| Crystal | Space group | Case | Theory | Remark | Result |
|---|---|---|---|---|---|
| cubic Sm$_3$TlC(100) slab | Pm$\bar{3}$m | outermost layer SmTl, subsurface Sm$_2$C | DFT-r2SCAN | - | workfunction 2.98 eV |
| diopside (CaMgSi$_2$O$_6$) | C2/c | (110) face, outermost layer O, subsurface Mg | DFT-r2SCAN | - | vertical relaxation of surface oxygen (negative towards the centre of the slab) 0.04 Å |
| hexagonal Y$_5$Ge$_3$C(10$\bar{1}$2) slab | P6$_3$/mcm | outermost layer Ge, subsurface Y and, on the other side, outermost layer C, subsurface Ge | DFT-r2SCAN | - | average surface energy of the two slab faces 1.03 J m-2; half the trace of the mean surface stress tensor (tensile positive) 0.0 N/m |
| tetragonal CuRh$_2$O$_4$ | I4$_1$/amd | neutral vacant O site (VO), O-rich | DFT-r2SCAN | - | defect formation energy (no ionic relaxation) 3.29 eV; variation of the total magnetic moment 0.0 μB |
| monoclinic C$_5$H$_6$N$_3$NaO$_7$(100) slab | P2$_1$/m | outermost layer 2 H, subsurface H$_2$O$_4$ | r²SCAN+rVV10 | - | surface energy σ 0.24 J m-2 |
| chalcopyrite CdGeP$_2$ | I$\bar{4}$2d | migration of the Cd interstitial, ion charge: 2, path: the easiest that leads in all three directions | r²SCAN on a learned potential's paths | - | energy barrier for 3D migration 0.29 eV |
| orthorhombic SrY$_2$O$_4$ | Pnma | vacant Y site (VY), site 4c at 0.08 0.25 0.39 | r²SCAN with HSE06 band edges | further charges may be stable | zero-phonon line for electron capture in charge state -2 3.41 eV; reorganization energy for electron capture by the q = -2 defect 1.10 eV; mean energy of the phonons coupled to electron capture by a center of charge -2 47 meV; lower bound on the Huang–Rhys factor S for electron capture in charge state -2 23.4; classical barrier for electron capture by multiphonon emission at a center of charge -2 1.22 eV; photoluminescence peak energy for radiative recombination of a conduction-band electron with the defect in charge state -2 2.31 eV |
| tetragonal LaNiRuSi$_2$(001) slab | I$\bar{4}$m2 | outermost layer Si, subsurface NiRu and, on the other side, outermost layer La, subsurface Si | DFT-r2SCAN | - | average surface energy of the two slab faces 1.37 J m-2; half the trace of the mean surface stress tensor (tensile positive) 0.8 N/m |